First-principles data

Calculations on Si: the Si(001) surface with 2 B, 1 P and 2 H added, and 2 Si removed, structure 4d4708 with r2SCAN meta-GGA yield an energy relative to the starting structure of -4.14 eV.